Calculated properties

| Compound | Space group | Method | Remark | Heat of formation [eV atom⁻¹] |
|---|---|---|---|---|
| ZrAgSi2 | P4/nmm, No. 129 | PBEsol | - | -0.46 |
| Co3IrNi4 | P4/mmm, No. 123 | r2SCAN | - | 0.04 |
| Fe9CoPt2 | C2/m | WC | doubtful: it includes the strain energy of another functional's geometry | -0.04 |
| PtZrMoSe6 | P3m1, No. 156 | MACE-MPA-0 (machine-learned potential) | doubtful: it includes the strain energy of another functional's geometry | -0.66 |
| Ti3RuFe2Ge3 | Ima2, No. 46 | PBE | - | -0.58 |
| RbAgC2 | P4_2/mmc, No. 131 | LDA | doubtful: it relaxed to a cell whose proportions differ from the given one's by over 8% | 0.50 |
| Hf3Si3N8 | C2, No. 5 | WC | doubtful: it includes the strain energy of another functional's geometry | -1.24 |
| SrPd2GaAl | I-4m2, No. 119 | r2SCAN+rVV10 | doubtful: it includes the strain energy of another functional's geometry | -0.70 |